Within r²SCAN, a neutral missing Te atom (v_Te) (site 1 of 2) in Sc6PTe3Se2 in C2/m (supercell size: 36 atoms, reference: pure elements) is found to have a ΔE_f of 3.69 eV.

Within r²SCAN+rVV10, Al2InAs3 in Cmc2_1 (remark: doubtful) is found to have a conduction-band effective mass of 0.14 m_e.

Within MACE-MPA-0 (machine-learned potential), a Pd atom occupying a Pt lattice site (Pd_Pt) (next to 1 Al, 7 Pt and 4 Zn) in Pt5Zn2Al in Pbam (1/20 substitution) is found to have a substitutional energy of -0.07 eV.

Within r²SCAN, W substituting for Mo (8-fold site) in Mo5Ge3C in P63/mcm (1 in 20) is found to have an a-axis lattice constant of 7.417 Å, a unit-cell edge length c of 5.303 Å, a mean distance between the dopant and its 8 nearest neighbours of 2.631 Å and a lattice volume change on a per-atom basis of 0.049 %.

Within GGA-PBEsol, the (100) surface of Ru2PtAl3 in Cmmm (8.4 Å film) is found to have an electronic DOS in a window of about ±0.2 eV centered on the Fermi energy of 0.619 states/eV per atom.

Within GGA-PBEsol, the (100) surface of MgCdO2 in Pmmn (9.4 Å film) is found to have a specific surface energy of 1.66 J m-2.

ScTiAg4 in P4/mmm was studied in r²SCAN, where its V/N equals 17.7 A^3/atom.

SrTl2AsP in P1 was studied in GGA-PBEsol, where its enthalpy of formation equals -0.38 eV per atom.

Within HISS+SOC, ordered YPt2In0.5Ga0.5 (10-10) in P-3m1 (film thickness 7.7 Å) is found to have a vacuum work function of 3.90 eV.

ordered Ba0.75Ca0.25Te0.25Se0.75 in Amm2 was studied in PBEsol+D3(BJ) (remark: doubtful: it includes the strain energy of another functional's geometry), where its enthalpy of formation equals -1.93 eV per atom.

Within PBEsol0, a Br atom occupying a F lattice site (Br_F) (site 2 of 3) in CaCrF5 in C2/c (1/20 substitution) is found to have a calculated width of the largest electronic gap close to E_F of 5.101 eV, a calculated highest occupied to lowest unoccupied eigenvalue gap of 5.101 eV, a total spin moment m_s of the cell of 12 Bohr magnetons and a max. atomic spin moment m_s of 2.555 Bohr magnetons.

Within HISS, Sc2MoO6 (001) in P4_2/mnm (film thickness 4.6 Å) is found to have a calculated min. direct gap of 4.035 eV.

The (101) surface of CoNi5 in P4/mmm (4.8 Å film) was studied in r²SCAN, where its average nearest-neighbor distance equals 2.384 Å, its slab thickness between the outermost nuclei equals 3.922 Å and its closest atom–atom distance equals 2.332 Å.

Within GGA-PBEsol, a Li atom occupying a Pd lattice site (Li_Pd) in Co2PtPd in P4/mmm (25% Li-doped) is found to have an a-axis lattice constant of 2.627 Å, a unit-cell edge length c of 14.71 Å, a mean distance between the dopant and its 12 nearest neighbours of 2.612 Å and a lattice volume change on a per-atom basis of -1.109 %.

A neutral missing Cu atom (v_Cu) (5-fold site) in La2Cu2P3 in P-1 (supercell size: 28 atoms, reference: pure elements) was studied in PET-OMat-S (machine-learned potential), where its ΔE_f equals 1.05 eV.

A Pd atom occupying an Ir lattice site (Pd_Ir) (site 2 of 2) in VCrIr6 in P-6m2 (1/18 substitution) was studied in r²SCAN, where its a-axis lattice constant equals 5.407 Å, its unit-cell edge length c equals 4.306 Å, its mean distance between the dopant and its 12 nearest neighbours equals 2.702 Å and its lattice volume change on a per-atom basis equals 0.170 %.